We ran HSEsol on ordered Si₀.₅Ge₀.₅S₂ (P2₁) (remark: doubtful: it includes the strain energy of another functional's geometry) and found that its enthalpy of mixing ΔH_mix from the P21/c end members SiS₂ and GeS₂ is -0.181 meV per atom.